{"compound": "TiIr3(0001) surface", "space_group": "P63/mmc", "system": "thickness t = 8.8 Å", "method": "r²SCAN+SOC", "work function [eV]": 5.0}
{"compound": "FeAl(1 1 0) surface", "space_group": "Imma", "system": "thickness t = 9.6 Å", "method": "rMS-RPBEl", "work function [eV]": 4.2}